[r2SCAN+DMFT at 600 K with no U on the anions] NiPdO₃ [R3c] (remark: as a metal, which may be false): DMFT-calculated reflectivity R at λ = 633 nm = 37 %
[r2SCAN+DMFT at 600 K with no U on the anions] Co₂GaRh₃S₈ [R3̄m], double counting: following, bands: r2scan, kelvin: 600, wavelength: 633: DMFT-calculated reflectivity R at λ = 633 nm = 38 %, optical absorption coefficient α at λ = 633 nm (DMFT) = 23.8 per μm, optical absorption edge of the insulator at α = 5 μm⁻¹ from dynamical mean-field theory = 1.0 eV, α_sol (200 nm insulator film, DMFT) = 86 %
[r2SCAN+DMFT at 600 K with no U on the anions] PrMoO₃ [Pnma], double counting: following, bands: r2scan, kelvin: 600, wavelength: 633: DMFT-calculated reflectivity R at λ = 633 nm = 19 %, optical absorption coefficient α at λ = 633 nm (DMFT) = 14.2 per μm, optical absorption edge of the insulator at α = 5 μm⁻¹ from dynamical mean-field theory = 1.1 eV, α_sol (200 nm film, DMFT) = 75 %
[r2SCAN+DMFT at 600 K with no U on the anions] LaMoO₃ [Pnma], double counting: following, bands: r2scan, kelvin: 600, wavelength: 633: DMFT-calculated reflectivity R at λ = 633 nm = 19 %, optical absorption coefficient α at λ = 633 nm (DMFT) = 13.2 per μm, optical absorption edge of the insulator at α = 5 μm⁻¹ from dynamical mean-field theory = 1.0 eV, α_sol (200 nm film, DMFT) = 76 %
[r2SCAN+DMFT at 600 K with no U on the anions] Ni5MnTi2O12 [P1], double counting: following, bands: r2scan, kelvin: 600, wavelength: 633: DMFT-calculated reflectivity R at λ = 633 nm = 19 %, optical absorption coefficient α at λ = 633 nm (DMFT) = 8.6 per μm, optical absorption edge of the insulator at α = 5 μm⁻¹ from dynamical mean-field theory = 1.1 eV, α_sol (200 nm insulator film, DMFT) = 76 %
[r2SCAN+DMFT at 600 K with a U on the anions] Ca₂NiSbO₆ [P1̄], double counting: following, bands: r2scan, kelvin: 600, wavelength: 633: DMFT-calculated reflectivity R at λ = 633 nm = 15 %, optical absorption coefficient α at λ = 633 nm (DMFT) = 2.5 per μm, optical absorption edge of the insulator at α = 5 μm⁻¹ from dynamical mean-field theory = 0.7 eV, α_sol (200 nm insulator film, DMFT) = 59 %